Formula & System & Method & Remark & Result \\
\hline
isolated Al⁰–Tc⁰ atom pair & lowest-energy state found, ratio of the interatomic potential to the unscreened nuclear repulsion & scalar-relativistic r2SCAN & not checked against measurements; r2SCAN's free Tc atom has a configuration that isn't the lowest in CCSD(T) & screening function at r = 1.5 Å 0.00178; screening function at r = 1.6 Å 0.00104; screening function at r = 1.8 Å 9.58e-05; screening function at r = 2 Å -0.000404; screening function at r = 2.2 Å -0.000630 \\
aqueous-phase silicon–nitrogen bond scission by two HF in silicon nitride modeled as the Si(NH$_2$)$_3$-NHSiH$_3$ cluster & with 3 extra water molecules treated explicitly, 1 mol L⁻¹ preassembled etchant, via an associative pathway & ωB97M-V/C-PCM//B3LYP-D4 & this method missed its lab check; the change with temperature is unreliable; probably overstates the barrier, as another protonated group would leave first; ωB97M-V's Si-N barriers are far below those from measured etch rates & log10 of the pseudo-first-order Eyring rate constant per bond in s⁻¹ at 80 °C and 1 mol/L preassociated etchant 6.4 \\
gaseous HfCl3(OtBu) & name: (tert-butoxo)trichlorohafnium & ωB97M-V without VV10//ωB97X-D3(BJ) & not checked against measurements & isotropic static electronic polarizability 20.0 Å³ \\
reaction iPr-dad* → CH3CH(CH3)NCHCHNC(CH3)CH3* + H* on Al/Ni-terminated NiAl(110) & iPr-dad: 1,4-diisopropyl-1,4-diazabutadiene & rev-vdW-DF2 & this method missed its lab check & forward barrier E$_a$,fwd, referenced to the adsorbed reactant 0.70 eV; transition-state energy referenced to the vapour-phase reactant -1.45 eV \\
m-hafnium dioxide & Hf interstitial ($\mathrm{Hf_{i}}$), charge +2, atom: O with 4 Hf at 2.11 to 2.22 Å, 2.1 Å from the defect & PBEsol ΔSCF on r2SCAN geometries & such values missed their lab check & oxygen 1s core-electron binding energy minus its value at the same site in the defect-free lattice 0.85 eV; O 1s core-level shift with respect to the site-averaged pristine bulk value 0.61 eV \\
*HN(CH$_3$)$_2$ → *N(CH$_3$)$_2$ + *H on TaSi$_2$(10-12) (Si-terminated) & - & rev-vdW-DF2 & this method missed its lab check & forward barrier E$_a$,fwd, referenced to the adsorbed reactant 0.97 eV; transition-state energy referenced to the vapour-phase reactant -0.22 eV \\
(01-12) facet of InF$_3$ & ligand transfer F* + SiHCl(CH3)2 → Cl* + SiHF(CH3)2, which hands Cl to a top In atom (originally bonded to 6 F), A = 1.17 nm² per surface cell & ωB97M-V//r2SCAN+rVV10 & not checked against measurements & E$_{ads}$ before reaction (negative = bound) -0.47 eV; E$_{rxn}$, isolated reactants to isolated products -0.71 eV; ΔE$_{rxn}$ (separated reactants → adsorbed products, before desorption) -1.20 eV; product desorption energy 0.49 eV \\
gaseous iPrCpH & name: 1-isopropylcyclopentadiene & ωB97M-V without VV10//ωB97X-D3(BJ) & - & permanent dipole moment 0.73 D; isotropic static electronic polarizability 14.2 Å³ \\